Calculated properties

Task: estimate the HSE06 result for SrZrN2 [R-3m].
Answer: formation energy from the elements -1.40 eV per atom

Task: estimate the an optimally tuned hybrid with spin-orbit coupling result for TlPaF6 [R-3].
Answer: calculated band gap 7.84 eV

Q: What does r2SCAN+rVV10 give for KTiBr3 [P63/mmc]?
A: The maximum on-site magnetic moment is 1.42 μB and the saturation magnetisation μ_0M_s is 0.00 T.

Task: estimate the the RPA on the volume (on PBEsol's orbitals) result for KBe4SbO7 [F-43m].
Answer: volume in the random-phase approximation 8.95 Å³ per atom